crystal, system, method, remark, quadrupole coupling C_Q of ¹¹⁵In [MHz], field-gradient asymmetry η
amorphous In-Zn-O with In:Zn = 5:1, "In atom (bonded to 5 O and 1 H; to 6 O without the defect; 1.90 Å from the defect) at an O vacancy holding one H (charge +1; as H on metal; the missing O was bonded to 2 In and 1 Zn; nearest metals Zn at 1.9 Å, In at 2.2 Å, In at 2.6 Å, Zn at 2.7 Å and In at 3.3 Å)", r2SCAN, "such values missed their lab check, which had only other elements; a learned potential made the glass; includes a lasting rearrangement of the glass", -187, 0.68